r2SCAN run on a-InGaZnO4 at a low density of 4.75 g/cm³, H atom (neighbours Ga at 1.54 Å (which has 3 O), Zn at 2.00 Å (4 O); nearest O at 2.47 and 2.75 Å; H at 2.19 Å) at an O vacancy holding two H (charge 0; as two H on metals; the missing O was bonded to 2 In, 1 Ga and 1 Zn; nearest metals Zn at 2.0 Å, Ga at 2.4 Å, In at 2.5 Å, In at 2.5 Å and Ga at 3.3 Å) (remark: such values missed their lab check, which had only other elements; a learned potential made the glass) finished: C_Q(²H) = 0.095 MHz, quadrupolar asymmetry = 0.01